First-principles data

When the MgCu2-type YNi₂(110)/cuprite Cu₂O(110) interface is calculated with r2SCAN+rVV10, the smallest cross-interface atomic separation is 2.04 angstrom.
When the tetragonal MnIr(110)/pyroxene-type BiGaO₃(001) interface is calculated with r2SCAN+rVV10, the smallest cross-interface atomic separation is 1.90 angstrom and the dipole-induced potential shift at the interface is -0.371 eV.
We ran r2SCAN+rVV10 on the Td-TaIrTe₄(001)/hexagonal GdInO₃(112̄0) interface and found that its smallest cross-interface atomic separation is 2.97 angstrom and its dipole-induced potential shift at the interface is -0.389 eV.
When the hexagonal Mg(0001)/trigonal MgO₂H₂(0001) interface is calculated with r2SCAN+rVV10, the smallest cross-interface atomic separation is 3.13 angstrom and the dipole-induced potential shift at the interface is 0.575 eV.
When the orthorhombic YSi(001)/cubic Mg₃P₂(110) interface is calculated with r2SCAN+rVV10, the smallest cross-interface atomic separation is 2.32 angstrom and the dipole-induced potential shift at the interface is -0.267 eV.
When I4/mmm In(101) on I4/mcm TlInTe2(110) is calculated with r2SCAN+rVV10, the smallest cross-interface atomic separation is 3.15 angstrom and the dipole-induced potential shift at the interface is 0.0674 eV.
When the orthorhombic SnWO₄(010)/SiO₂(101) (P4₁2₁2) interface is calculated with r2SCAN+rVV10, the smallest cross-interface atomic separation is 2.07 angstrom.
When Fm-3m Ir(111) on R-3c InBO3(10-11) is calculated with r2SCAN+rVV10, the smallest cross-interface atomic separation is 2.10 angstrom and the dipole-induced potential shift at the interface is 0.795 eV.